First-principles data

Rb₂Fe₃ZrF₁₂ (C2/m, monoclinic) by PBE+U => formation energy -3.13 eV per atom